Simulation summary

baddeleyite (ZrO2), V_Zr–V_O, charge -1, spin 1/2, on the O site with 3 Zr at a mean 2.09 Å, about C1 symmetry, nucleus: Zr with 7 O at 2.02 to 2.29 Å, 2.15 Å from the atom with the most spin by HSE06 (remark: this charge is never the stable one) => ⁹¹Zr nuclear quadrupole coupling constant (NQCC) -21.1 MHz, asymmetry parameter η 0.34, atomic spin population (Voronoi partitioning) -0.011 electrons, integrated s spin density inside the atomic PAW sphere -0.003 electrons, p-orbital spin population in the atom's PAW sphere -0.001 electrons, integrated d spin density inside the atomic PAW sphere -0.010 electrons